1. BaPdP (I41md): PBEsol (remark: without LO-TO splitting) maximum zone-center phonon frequency (no LO-TO splitting) 287 cm^-1
2. ScAgZn2 (Fm-3m), (110) surface, 4.5 Å film: r2SCAN specific surface energy 1.2 J/m²
3. Mg$_{2}$Ni$_{3}$In$_{3}$ intermetallic (P6$_{3}$/mcm), In-site Cd, 1 in 12: LDA electronic density of states near the Fermi level (within about 0.4 eV) 0.424 states/eV per atom
4. InAl4As3Sb2 (C2), (100) surface, 9.4 Å film: HSE06 ionisation energy 5.4 eV
5. zirconium iridium bismuth antimonide Zr$_{6}$IrBiSb (P$\bar{6}$): r2SCAN heat of formation -0.7 eV atom⁻¹
6. Ta$_{2}$CN (P$\bar{6}$m2), neutral N vacancy, 36-atom cell, from the pure elements: PET-OMat-S (machine-learned potential) formation enthalpy 4.0 eV
7. ZnBi2F12, O substituting for F (site 2 of 6) in a sheet, 8.33% O: r2SCAN total magnetization of the cell 1 Bohr magnetons
8. vanadium zinc nitride V$_{2}$ZnN (R$\bar{3}$m), neutral vanadium on the Zn site, 28-atom cell: HSE06 electronic density of states near the Fermi level (within about 0.4 eV) 0.397 states/eV per atom
9. SrCuSi2 (P21/m): PBEsol calculated band gap E$_{g}$ 0.0 eV
10. CmPd$_{3}$ (Pm$\bar{3}$m): r2SCAN (remark: doubtful) electronic density of states near the Fermi level (within about 0.4 eV) 0.476 states/eV per atom
11. SrUSe2O8 (P-1), F substituting for O (site 5 of 8), 1 in 16: PBEsol (remark: doubtful) maximum site-projected spin moment 0.133 Bohr magnetons
12. NbS (niobium monosulfide) (P$\bar{6}$m2), Nb-site Fe, 25% Fe: LDA electronic density of states near the Fermi level (within about 0.4 eV) 0.650 states/eV per atom, total magnetization of the cell 0.000 Bohr magnetons, maximum site-projected spin moment 0.000 Bohr magnetons
13. niobium vanadium nitride Nb$_{2}$VN$_{3}$ (R32), neutral vanadium vacancy, 24-atom cell: r2SCAN electronic density of states near the Fermi level (within about 0.4 eV) 0.253 states/eV per atom
14. VIr$_{5}$ intermetallic (Cmmm), (1 0 0)-oriented surface, 7.6 Å film: HSE12+SOC electron work function 5.3 eV
15. Sr3VSi2O8 (P-3m1), neutral Sr vacancy (6-fold site), 42-atom cell, from the pure elements: r2SCAN+D3(BJ) (remark: doubtful: it includes the strain energy of another functional's geometry) formation enthalpy 4.6 eV
16. titanium nickel arsenide Ti$_{2}$NiAs (P2$_{1}$/m), (0 1 0)-oriented surface, 7.1 Å film: HSE06 calculated band gap E$_{g}$ 0.0 eV
17. ordered Ga$_{0.875}$Al$_{0.125}$Se (P3m1): r2SCAN+D3(BJ) a 3.752 Å, unit cell dimension c 32.26 Å
18. CrRu$_{2}$ intermetallic (C2/m), (0 0 1)-oriented surface, 18.1 Å film: PBEsol avg. NN distance r$_{NN}$ 2.549 Å, film thickness (nucleus to nucleus) 16.34 Å, shortest interatomic contact 2.498 Å
19. V$_{2}$Pt$_{3}$Zn intermetallic (P4/mmm): PBEsol heat of formation -0.6 eV atom⁻¹
20. titanium tin telluride Ti$_{4}$SnTe$_{8}$ (R$\bar{3}$m): PBEsol+DMFT max. long-lived d moment (PM state) 0.485 Bohr magnetons, largest unscreened (instantaneous) d-shell local moment 1.679 Bohr magnetons
21. strontium zinc gallium silicide Sr$_{2}$Zn$_{3}$Ga$_{4}$Si (P$\bar{4}$m2), neutral Ga vacancy (site 1 of 3), 30-atom cell, from the pure elements: BEEF-vdW formation enthalpy 1.0 eV
22. La2Cr2CSi2 (I4/mmm), (100) surface, 9.9 Å film: PBEsol specific surface energy 1.5 J/m²
23. scandium ruthenium silver carbide Sc$_{2}$RuAgC (P4/mmm), Ru-site Fe, 1 in 6: GAM (remark: doubtful: it includes the strain energy of another functional's geometry) energy of substitution 0.8 eV
24. Sn$_{4}$Ge$_{4}$SeTe$_{7}$ (P1), neutral Te on the Ge site (site 2 of 4), 32-atom cell, from the pure elements: r2SCAN formation enthalpy 0.9 eV